Computed values

## CsVN2 (space group Fd-3m)
HSE06, on r2SCAN's cells results
pressure coefficient of the HSE06 band gap: 18.8 meV per GPa
derivative of the HSE06 energy gap with respect to the logarithm of the volume: -2.18 eV

## Sr2ZnN2 (space group I4/mmm)
HSE06, on r2SCAN's cells results
pressure coefficient of the HSE06 band gap: 21.4 meV per GPa
derivative of the HSE06 energy gap with respect to the logarithm of the volume: -1.53 eV